First-principles data

The reaction O-H* + O-SiH(NMe2)2* → (O)2SiH(NMe2)* + HNMe2 (later ligand exchange; following O-H* + SiH(NMe2)3 → O-SiH(NMe2)2* + HNMe2; the grafted Si is bonded to one O of the surface) on amorphous InGaZnO4 with 6.9 OH/nm² (periodic surface cell, 1.16 nm²) was studied in rev-vdW-DF2//r2SCAN+rVV10 (remark: r2SCAN+rVV10 missed its lab check on barriers; may be largely strain; one patch of a glass that a learned potential made), where its activation energy barrier (Ea) equals 1.20 eV, its reverse reaction barrier relative to the adsorbed product state equals 0.65 eV and its maximum uphill energy along the full pathway through desorption, from any state to any later one equals 1.20 eV. Within r2SCAN+rVV10, the band of the bend of OH bonded to Si (mixed with the Si-O stretch of OH bonded to Si; the higher in wavenumber of 2 such; 4 modes per cell) at the reacting site after the step Hf-O-H* + HfCl4 → Hf-O-HfCl3* + HCl (earlier: HfCl4 binds at O-H and loses Cl as HCl, then H2O replaces the grafted group's Cl with OH, releasing HCl (three times)) on low-cristobalite SiO2(101) (single-silanol coverage: 4.9 nm⁻²) (supercell cross-section 1.6 nm²) (remark: the product may have lower forms) is found to have an assigned motion's contribution to the vibrational band of 67 %.